rev-vdW-DF2//r2SCAN+rVV10 gives the reaction Hf* + 4 F* + 3 HCOOH(g) → Hf vacancy + HfF(HCOO)3(g) + 3 HF(g) at a top Hf atom (originally bonded to 5 F and 1 O) on a-HfO2 with an areal fluorine density of 6.7×10¹⁴ cm⁻² (1.19 nm² surface cell) (remark: r2SCAN+rVV10 missed its lab check on which materials etch; one patch of a glass that a learned potential made; the surface is metastable, as it has a lower form) an overall reaction energy per atom removed of 4.03 eV.